DFT results

* RhCo7 in Fm-3m: PBEsol+DMFT maximum long-time d-shell magnetic moment in the paramagnetic phase 0.754 μ_B, largest unscreened (instantaneous) d-shell local moment 1.615 μ_B, quasiparticle mass enhancement 2.077